Simulation summary

* layered perovskite Sr$_{2}$TiO$_{4}$: DFT-HSE06 (remark: or more) electron mass in HSE06, in the heaviest direction 50 mₑ
* Tl2GeSe3 (P-1): r²SCAN+rVV10 energy of the cheapest swap of two unlike atoms 1.49 eV